Ta4SiAs3 (Pmm2), (103) face by r2SCAN+rVV10 => γ_surf 2.27 J/m2
W2Ta3B (Cmcm), (131) face by r²SCAN => γ_surf 3.22 J/m2
AlZnHgCuS4 (I-4), (102) face by r2SCAN+rVV10 => γ_surf 0.67 J/m2
BiNb7 (Pm-3), (111) face by r²SCAN => γ_surf 2.19 J/m2
Mg2AsI3Br4 (P-3), (10-13) face by r²SCAN => γ_surf 0.09 J/m2
GaPdLi2 (F-43m), (100) face by r²SCAN => γ_surf 1.03 J/m2
Ti3ON (R-3), (01-12) face by r²SCAN => γ_surf 2.10 J/m2
Al2H3F3 (P1), (011) face by r²SCAN (remark: may be polar) => γ_surf 1.89 J/m2
Nd14Cu2P6S7 (P63/mmc), (10-11) surface by r²SCAN => γ_surf 1.49 J/m2
Bi6Ba2O8Se3 (P-4m2), (001) face by r2SCAN+rVV10 => γ_surf 0.53 J/m2
Ti3Mg2O8 (P-1), (10-1) face by r²SCAN => γ_surf 0.98 J/m2
RhSbTe (P213), (100) surface by r²SCAN => γ_surf 0.85 J/m2
Ti2LaBaO5N (P1), (101) face by r²SCAN => γ_surf 1.12 J/m2
α-niobium(IV) oxide, (110) face by r²SCAN => γ_surf 1.23 J/m2
BeSc2BSe (P-6m2), (0001) face by r²SCAN => γ_surf 1.12 J/m2
Cs4Te3S3 (P2_1), (110) face by r2SCAN+rVV10 => γ_surf 0.27 J/m2